Fe3Ni5 (No. 65)
functional: r²SCAN
formation energy from the elements: -0.10 eV per atom